DFT-PBEsol predicts that BeAg2SnSe4 (100) (No. 82) (thickness t = 11.8 Å) (remark: doubtful: the k-mesh, or the interpolation on it, may be too coarse) has a work function of 5.3 eV.